At the r2SCAN meta-GGA level, an O atom (neighbours Ga at 1.88 Å (which has 4 O), In at 2.18 Å (6 O), In at 2.26 Å (5 O), In at 2.29 Å (5 O); 2.72 Å from the defect) at an O vacancy (charge 0; the missing O was bonded to 2 In and 2 Zn; nearest metals Zn at 1.5 Å, Zn at 1.9 Å, In at 1.9 Å, In at 2.4 Å and Ga at 3.5 Å) in amorphous InGaZnO4 (cooled at 270 K/ps) (remark: not checked against measurements; a learned potential made the glass; with the core hole its sign may differ) shows an initial-state O 1s core-level shift (CLS) from the mean O binding energy in the defect-free film of 0.25 eV and an O 1s binding energy shift without final-state effects, relative to the same atom in the absence of the defect of 0.23 eV.